Calculated properties

PBEsol on r2SCAN+rVV10 geometries predicts that (Ba, Hf) co-substituted perovskite SrTiO₃ (4 Ba on Sr sites and 4 Hf on Ti sites per 8 formula units) (1 SQS, stress = 0, SG Cc, pseudocubic a ≤ b ≤ c) (remark: not checked against measurements) has a mean O Born charge Z* parallel to a of -2.91 e, a site-averaged b-axis Born effective charge of oxygen of -2.89 e and a mean Z*_cc(O) of -2.89 e.